1. ScCu3Ga2 (space group P63/mmc), (10-10) surface, 10.7 Å film: HISS DOS within ~0.2 eV of EF 0.322 states/eV per atom
2. Y2Ni4GeAs3 (space group P-4m2): SevenNet-0 (machine-learned potential) formation energy from the elements -0.81 eV/atom
3. Mn3FePdNi5 (space group Pmm2): GGA-PBEsol volume 11.6 Å³/atom
4. Ba2CaFeO6(110) slab (space group Fm-3m), 11.5-Å-thick slab: r²SCAN DOS within ~0.2 eV of EF 0.327 states/eV per atom, spin polarisation in the vicinity of the Fermi level -99.71 %, maximum spin magnetic moment on a single atom 2.479 μ_B